Calculated properties

| Formula | Symmetry | System | Method | Result |
|---|---|---|---|---|
| inverse Heusler Fe2RhSi | - | double counting: fixed, kelvin: 1200 | PBEsol+DMFT at 1200 K with a fixed double counting | share of the density of states projected onto magnetic ions at the poorer gap edge in dynamical mean-field theory (0 if there is no gap or a wide band sets it) 0.0 % |
| MnCr2O8 | P-3 | - | PBEsol+DMFT at 600 K | share of the density of states projected onto magnetic ions at the poorer gap edge in dynamical mean-field theory (0 if there is no gap or a wide band sets it) 38 %; average long-lived magnetic moment of the Mn atoms from DMFT 2.8 μB |